Computed values

Compound  Space group  Case  Theory  Result
MgPt4Pd4  I4/mmm, No. 139  neutral platinum antisite on the palladium site, 27-atom cell, from the pure elements  r2SCAN  formation energy -0.07 eV
TiBi4  C2/c, No. 15  -  BLYP  DOS near E_F (about ±0.4 eV) 0.688 states/eV per atom
BeGeSb2  I-42d  (110) surface, 4.1 Å film  MS-B86bl  EA 4.34 eV
cesium peroxide (CsO)  Cmce, No. 64  (110) slab, 8.0 Å film  MS1  ionization potential (IP) 1.78 eV
Ac2S2Te  P-3m1, No. 164  -  TASK  electron effective mass 0.57 mₑ
Ba2HgS3  Pnma, No. 62  antimony dopant on a sulfur site (site 1 of 3), 1 in 24  RS-DDH  calculated maximum gap around the Fermi energy 1.316 eV; calculated energy separation between the highest filled and lowest empty states 1.316 eV; total magnetic moment per cell 1 μ_B; maximum site-projected spin moment 0.368 μ_B
Ag7Al  P-1  neutral Ag vacancy (site 3 of 4), 24-atom cell, Ag-rich  r2SCAN  formation energy 0.76 eV
Zn4SSe3  P3m1, No. 156  (11-20) slab, 9.8 Å film  HISS  calculated energy gap 3.53 eV
Ag2HgGeTe4  I-4  Cd substituting for Hg, 1 in 4  HSE06  calculated maximum gap around the Fermi energy 0.584 eV; calculated energy separation between the highest filled and lowest empty states 0.584 eV
HgTl2SnI4  C2/m, No. 12  (010) slab, 11.6 Å film  r2SCAN  surface energy γ 0.17 J/m2
Ba2Ta2O7  C2/m, No. 12  (110) slab, 6.2 Å film  LDA  EA 2.57 eV
Ta4CoP  I422, No. 97  neutral cobalt antisite on the phosphorus site, 24-atom cell  SCAN+rVV10  DOS near E_F (about ±0.4 eV) 0.702 states/eV per atom